crystal  symmetry  system  method  remark  substitution energy E_sub [eV]
ruthenium (Ru)  -  substitutional antimony impurity, 1 out of 36  PET-MAD-S 1.6 (machine-learned potential)  -  0.63
PtTe  R-3m  Zn substituting for Pt, 1 in 14  r²SCAN+rVV10  -  0.90
In2GeSiO7  #8  lead substituting for indium, 1 out of 6  r2SCAN  -  2.48
AgCN4H4  #2  cadmium substituting for silver, 1 out of 4  SevenNet-0+D3(BJ) (machine-learned potential)  -  -0.94
Zn2SeTe  #156  gallium substituting for zinc (next to 1 Se and 3 Te), 1 out of 18  r2SCAN  doubtful  1.34
V6WSi  #200  titanium substituting for vanadium, 1 out of 24  r²SCAN+SOC  -  0.23
Nb2MoSi2  #127  chromium substituting for molybdenum, 1 out of 6  PET-OMat-S (machine-learned potential)  -  0.46
RbIn5S8  #12  selenium substituting for sulfur (site 4 of 4), 1 out of 16  r²SCAN+SOC  doubtful: it includes the strain energy of another functional's geometry  0.24
4Hc-tantalum diselenide  -  carbon substituting for selenium (site 1 of 4), 1 out of 24  HSE06+D3(BJ)  doubtful: it includes the strain energy of another functional's geometry  3.17
FeCu4S4  #121  tin substituting for iron, 1 out of 4  LDA  doubtful: it includes the strain energy of another functional's geometry  2.07
LiScC2O6  #148  germanium substituting for carbon, 1 out of 8  r2SCAN  doubtful: two programs disagree under PBEsol  1.05
antiperovskite Ba3SnO  #221  sulfur substituting for tin, 1 out of 7  HSE06  -  -0.25
MgZr6Sn  #187  tantalum substituting for zirconium (site 1 of 2), 1 out of 18  SevenNet-0 (machine-learned potential)  -  0.61
AlB2-type TiB2  P6/mmm  Sn substituting for Ti, 1 in 8  WC  doubtful: it includes the strain energy of another functional's geometry  7.54
AuAg2  #70  copper substituting for gold, 1 out of 8  PET-MAD-S 1.6 (machine-learned potential)  -  0.48
Ti2Ru4PtAl3  #8  gallium substituting for aluminum (next to 3 Al, 8 Ru and 3 Ti), 1 out of 9  r²SCAN+SOC  doubtful: it includes the strain energy of another functional's geometry  0.70
wurtzstannite CZTS  -  niobium substituting for tin, 1 out of 4  PBEsol  -  -0.49
In2GeSTe2  #107  bromine substituting for sulfur, 1 out of 5  SevenNet-l3i5 (machine-learned potential)  -  -0.48
Zr3TiSb2As2  #156  yttrium substituting for zirconium (site 2 of 3), 1 out of 12  r²SCAN+SOC  doubtful: it includes the strain energy of another functional's geometry  -0.51
1T-palladium diselenide  -  platinum substituting for palladium, 1 out of 9  SCAN+rVV10  -  -0.51
Mg6PtIn2  #157  silver substituting for indium, 1 out of 12  HSE06  -  0.03
Ta2Co  #140  molybdenum substituting for cobalt, 1 out of 8  AM05  doubtful: it includes the strain energy of another functional's geometry  2.22
Y2NbIr4Si3  #115  aluminum substituting for silicon (5-fold site), 1 out of 12  PBEsol  -  0.83
Rb2Cu2STe  #38  arsenic substituting for sulfur, 1 out of 6  MACE-MPA-0 (machine-learned potential)  -  1.67